crystal  symmetry  case  theory  result
Mo₃S₄Se₂  Cm  ultrathin sheet, N = 2 layers  PET-MAD-S 1.6+D3(BJ) (machine-learned potential)  cleaving energy 0.49 J/m2
PtPd  C2/m  -  PBEsol  N(E) within ~0.2 eV of E_F 1.978 states/eV per atom; mean carrier speed at the Fermi energy 2.835 10⁵ m/s